First-principles data

When a neutral H_i center in barium bromide (space group P31m) (27-atom supercell, Br-rich conditions) is calculated with PET-OMat-S (machine-learned potential), the formation energy E_f is 2.06 eV.

We ran MACE-MPA-0 (machine-learned potential) on a neutral Ge vacancy in Cu2GeTe3 (space group Fdd2) (24-atom cell, from the pure elements) and found that its formation energy E_f is 1.12 eV.

We ran DFT-r2SCAN on a neutral Vac_S center (5-fold site) in Co8FeS8 (space group Fm-3m) (34-atom host supercell, chemical potentials taken from the elemental phases) (remark: doubtful: the cell isn't fully relaxed) and found that its formation energy E_f is 4.31 eV.

We ran DFT-PBEsol on a neutral Ni vacancy in Sr3NiAg (space group P-1) (30-atom cell, from the pure elements) and found that its formation energy E_f is 0.30 eV.

We ran DFT-HSE06 on a neutral Mo vacancy (next to 8 Mo) in WMo8 (space group I4/mmm) (27-atom cell, W-rich) (remark: doubtful: it includes the strain energy of another functional's geometry) and found that its formation energy E_f is 3.79 eV.

We ran r2SCAN+D3(BJ) on a neutral K vacancy in KBi2SbO6 (space group R3) (40-atom cell, from the pure elements) and found that its formation energy E_f is 3.67 eV.

When a neutral Ta_i center in Pt2SSe5Ta (space group P3m1) (36-atom host supercell, chemical potentials taken from the elemental phases) is calculated with r2SCAN+SOC (remark: doubtful: it includes the strain energy of another functional's geometry), the formation energy E_f is 0.67 eV.

When a neutral Ge interstitial in SnGe7 (space group C2/m) (32-atom cell, Ge-rich) is calculated with DFT-PBEsol, the formation energy E_f is 2.70 eV.

When a neutral Ge vacancy (site 2 of 2) in Ge (space group P42/mnm) (48-atom cell, from the pure elements) is calculated with DFT-r2SCAN (remark: doubtful), the formation energy E_f is 3.18 eV.

We ran r2SCAN+SOC on a neutral Pd_Ag center (site 3 of 3) in Ag5Pd3 (space group Cmmm) (32-atom supercell, Ag-rich conditions) (remark: doubtful: it includes the strain energy of another functional's geometry) and found that its formation energy E_f is 0.21 eV.

We ran DFT-PBEsol on a neutral Ge vacancy in CePd2Ge2 (space group I4/mmm) (25-atom cell, from the pure elements) and found that its formation energy E_f is 2.25 eV.

When a neutral Vac_As center (site 1 of 6) in AlAs2B (space group P1) (24-atom host supercell, chemical potentials taken from the elemental phases) is calculated with DFT-HSE06 (remark: doubtful: it includes the strain energy of another functional's geometry), the formation energy E_f is 3.14 eV.

When a neutral Ru_Ge center in BaGe2Ru2 (space group Fddd) (30-atom host supercell, chemical potentials taken from the elemental phases) is calculated with DFT-r2SCAN, the formation energy E_f is 3.50 eV.

When a neutral Vac_Lu center in KLuO2 (space group P63/mmc) (32-atom host supercell, chemical potentials taken from the elemental phases) is calculated with DFT-PBEsol, the formation energy E_f is 12.51 eV.

When a neutral Cd_Sn center in ilmenite cadmium metastannate (40-atom host supercell, chemical potentials taken from the elemental phases) is calculated with BEEF-vdW (remark: doubtful: it includes the strain energy of another functional's geometry), the formation energy E_f is 5.08 eV.

When a neutral Ta_Mo center in C3Mo2Ta2 (space group P-1) (28-atom host supercell, chemical potentials taken from the elemental phases) is calculated with DFT-r2SCAN, the formation energy E_f is -1.04 eV.

When a neutral Zr_Ru center in RuZn3Zr2 (space group R-3m) (24-atom host supercell, chemical potentials taken from the elemental phases) is calculated with DFT-PBEsol, the formation energy E_f is 0.95 eV.

When a neutral Vac_P center (site 1 of 2) in ordered GaP0.5As0.5 (space group Pmc21) (32-atom host supercell, chemical potentials taken from the elemental phases) is calculated with DFT-HSE06 (remark: doubtful: it includes the strain energy of another functional's geometry), the formation energy E_f is 3.57 eV.

We ran DFT-PBEsol on a neutral Vac_Si center (site 9 of 9) in ordered Sn0.25Si0.75 (space group Pm) (24-atom supercell, Si-rich conditions) and found that its formation energy E_f is 0.65 eV.

We ran MACE-MPA-0 (machine-learned potential) on a neutral Au_i center in Au8CaNi4 (space group C2/m) (26-atom host supercell, chemical potentials taken from the elemental phases) (remark: doubtful: a label or description may not fit the structure that was computed) and found that its formation energy E_f is 2.08 eV.

We ran TM on a neutral P interstitial in GaAl5P3As3 (space group Pm) (24-atom cell, from the pure elements) (remark: doubtful: it includes the strain energy of another functional's geometry) and found that its formation energy E_f is 3.13 eV.

When a neutral Ga_Li center (site 1 of 2) in Cs2GaLi3O4 (space group Ibam) (40-atom host supercell, chemical potentials taken from the elemental phases) is calculated with optB88-vdW (remark: doubtful: it includes the strain energy of another functional's geometry), the formation energy E_f is 4.05 eV.

We ran DFT-PBEsol on a neutral Ga vacancy (site 3 of 4) in La2NiGa10 (space group I4/mmm) (26-atom cell, from the pure elements) and found that its formation energy E_f is 0.71 eV.

When a neutral Vac_W center in ordered W0.5Mo0.5Rh (space group Pmm2) (32-atom host supercell, chemical potentials taken from the elemental phases) is calculated with DFT-PBEsol, the formation energy E_f is 3.10 eV.